At the WC level, Mn4GaAlB4 in C2/m, no. 12 shows a net magnetic moment of 0.16 μB per atom.
According to GGA-PBE, Ni2In3 in P-3m1, no. 164 has a density of states within about 0.2 eV of the Fermi level of 0.351 states/eV per atom, a Drude plasma energy (mean over directions) of 5.002 eV, a Drude plasma energy (in the basal plane) of 5.352 eV, a Drude plasma energy (along c) of 4.215 eV, a resistivity times mean free path, ρλ (mean over directions) of 14.61 10⁻¹⁶ Ω m² and a resistivity times mean free path, ρλ (in the basal plane) of 13.00 10⁻¹⁶ Ω m².
At the GGA-PBEsol level, In2Ga3YN6 in P3m1 shows a volume of 13.8 Å³ per atom.
According to GGA-PBEsol, SrPbHf2O6 in P4/mmm, no. 123 has a formation energy of -2.95 eV per atom.
At the GGA-PBEsol level, a two-dimensional (2D) nanosheet of gallium selenide (+1.6% biaxial strain in its plane) shows an electron affinity of 4.07 eV.
At the PW91 level, BaCaTi2O6 in Amm2, no. 38 (on the lattice of BaSrTi2O6) shows a calculated smallest direct gap of 2.172 eV.
At the MACE-MPA-0 (machine-learned potential) level, Cu3Au5 in I4/mmm, no. 139 (-0.8% uniaxial strain along [110]) shows a volume of 16.0 Å³ per atom.
At the GFN1-xTB (tight binding) level, Ge2Si in P3m1, no. 156 shows a lowest optical phonon at the zone centre (negative if imaginary) of 53.75 cm⁻¹.